Computed values

With r2SCAN meta-GGA, we obtain for the (11-20) surface of Al4P3As in R3m (9.8 Å film) an IP of 5.84 eV.
With DFT (PBEsol), we obtain for hexagonal Ta9FeCoS6 in P-6 (remark: doubtful: it includes the strain energy of another functional's geometry) a ΔEf of -0.81 eV atom⁻¹.
With DFT (PBE), we obtain for the (100) orthorhombic TiNb surface in Cmmm (film 6.5 angstroms in thickness) a mean nearest-neighbour distance of 2.762 Å, a film thickness measured between the outermost atomic centers of 4.673 Å and a shortest nearest-neighbor distance of 2.755 Å.
With vdW-DF, we obtain for an isolated sheet of rhombohedral InGaS2 in R3m (2 layers thick) a harmonic mean of the directional hole effective masses of 3.506 m₀.
With DFT (PBEsol), we obtain for β-SbO2 a shortest nearest-neighbor distance of 1.990 Å.
With DFT (PBEsol), we obtain for the (100) tetragonal Co2ZrSi2 surface in I4/mmm (film 5.6 angstroms in thickness) an electronic DOS in a window of about ±0.2 eV centered on the Fermi energy of 1.027 states/eV per atom.
Calculations on the Ga_Ge defect (4-fold site) in tetragonal CaBe2Ge2 in P4/nmm (x_Ga = 12.5%) with DFT (PBEsol) yield an electronic DOS in a window of about ±0.4 eV centered on the Fermi energy of 0.134 states/eV per atom.
With MACE-MPA-0 (machine-learned potential), we obtain for the neutral V_Ge defect in rhombohedral Mg2GeSiO6 in R3 (40-atom supercell, referenced to the pure elements) a defect formation enthalpy ΔHf of 10.57 eV.
Calculations on the (110) chalcopyrite AgInS2 surface (film 8.4 angstroms in thickness) with revPBE yield an IP of 5.75 eV.
Calculations on 1T-PtTe2 with optB88-vdW yield an electronic DOS in a window of about ±0.4 eV centered on the Fermi energy of 0.388 states/eV per atom.
With PET-OMAD-S (machine-learned potential), we obtain for an isolated sheet of monoclinic W2MoS3Se3 in Cm (thickness 1 layer) (remark: doubtful: it includes the strain energy of another functional's geometry) a ΔEf of -0.77 eV atom⁻¹.
With r2SCAN meta-GGA, we obtain for the neutral Pd_Lu defect in trigonal LuPdIn in P31m (27-atom host supercell) a mean outward displacement of first-shell atoms from the defect site of -0.079 Å and a displacement d_max of the most displaced host atom of 0.401 Å.